DFT results

* BaGeOsO6 (space group P312, No. 149), (11-20) slab, 5.2 Å thick: vdW-DF3-opt1 ionization energy 5.67 eV